DFT results

GeSi3Ti4 [Cm, #8] by PET-MAD-S 1.6 (machine-learned potential) → aggregate shear-wave velocity V_S 4.176 km s⁻¹, Debye temperature (elastic) 558.1 K
BaSr2Ca2O5 [C2/m] by SevenNet-0 (machine-learned potential) → aggregate shear-wave velocity V_S 3.236 km s⁻¹, Debye temperature (elastic) 415.4 K
Ag3In2ScTe6 [C2, #5] by GGA-PBEsol → aggregate shear-wave velocity V_S 1.322 km s⁻¹, Debye temperature (elastic) 139.0 K
Ge4S4SeTe [P1, #1] by GGA-PBEsol → aggregate shear-wave velocity V_S 1.214 km s⁻¹, Debye temperature (elastic) 126.7 K